Q: What does PBE+D3(BJ) give for Mg2GeSiO6 (space group R3)?
A: The electron effective mass m* is 0.39 m0.

Task: estimate the DFT-LDA result for a sheet of 3R-molybdenum diselenide (3L).
Answer: electron effective mass m* 0.64 m0

Task: estimate the BLYP result for tetragonal Cs2HI (space group P4/mbm, No. 127).
Answer: electron effective mass m* 0.48 m0

Q: What does DFT (PBEsol) give for orthorhombic BiO4Se2Y3 (space group Amm2, No. 38) (remark: doubtful)?
A: The electron effective mass m* is 0.93 m0.

Task: estimate the DFT (PBEsol) result for β-Y2Si2O7 (space group C2/m).
Answer: electron effective mass m* 0.51 m0

Task: estimate the DFT-LDA result for PbSiN2 (space group P3m1) (remark: doubtful).
Answer: electron effective mass m* 0.60 m0

Q: What does r²SCAN+D3(BJ) give for monoclinic Mo3Se5Te (space group Cm, No. 8) (remark: doubtful)?
A: The electron effective mass m* is 0.63 m0.

Q: What does DFT (PBE) give for WMoO6 (space group Pmc21)?
A: The electron effective mass m* is 0.80 m0.

Q: What does PBE+D3 give for monoclinic GeP (germanium phosphide) (space group C2/m, No. 12)?
A: The electron effective mass m* is 0.25 m0.

Task: estimate the SCAN result for triclinic GeO8SnTi2 (space group P-1, No. 2).
Answer: electron effective mass m* 1.06 m0

Task: estimate the r²SCAN+D3(BJ) result for monoclinic Bi3S2SbSe2Te2 (space group Cm, No. 8).
Answer: electron effective mass m* 0.27 m0

Task: estimate the DFT (PBEsol) result for tetragonal AsNa6PSe8 (space group P-4, No. 81).
Answer: electron effective mass m* 0.44 m0